Calculated properties

[rev-vdW-DF2] hydroxylated α-cristobalite SiO2(101) (single silanols, 4.9 OH/nm²), band of the O-H stretch of weakly hydrogen-bonded OH bonded to Si (the lower in wavenumber of 2 such; one mode per cell) at the reacting site before the step O-SiMe3* + AlMe3 → O-AlMe2* + SiMe4 (earlier: SiMe3(NMe2) binds at O-H and loses NMe2 as HNMe2), cell area 1.6 nm² (remark: not checked against measurements): IR intensity per cell with the field normal to the surface = 13 km/mol